Calculated properties

PBEsol predicts that SrZn$_{2}$Bi$_{2}$ (#12) has an a-axis length of 7.980 Å, a lattice constant b of 4.610 Å, a c of 7.730 Å, a mass per unit volume of 7.432 g/cm3, an average nearest-neighbor distance of 2.890 Å and a mean separation ⟨d⟩ between strontium and its 6 closest neighbors of 3.363 Å.
HSEsol predicts that Bi$_{3}$S$_{3}$Te$_{2}$ (#139) has a calculated energy band gap of 0.00 eV.
LDA gives ScBiS$_{2}$ (#1) (remark: doubtful: it includes the strain energy of another functional's geometry) a formation energy from the elements of -1.35 eV per atom.
evGW0@r2SCAN gives GaAlN2 (R3m) (at 4 GPa) a calculated energy band gap of 4.68 eV.